1. orthorhombic Ca3 Tl5 (#63): r2SCAN (remark: metallic, and in good metals electrons carry most of the heat) Pugh's ductility index (B/G) 2.72, speed of longitudinal sound waves 2.57 km s⁻¹, shear sound velocity 1.27 km s⁻¹, average speed of sound 1.43 km s⁻¹, Debye temp. 139 K, glass limit of κ_lat 0.30 W m-1 K-1
2. trigonal Ce1 Cl6 Ni1 (#162): HSE06 calculated energy band gap 2.9 eV